First-principles data

## SnZnMgSiO6 (R3)
WC results
remark: doubtful: it includes the strain energy of another functional's geometry
ΔE_mix vs. R3 MgZnSn2O6 and R3 MgZnSi2O6: 31.68 meV atom⁻¹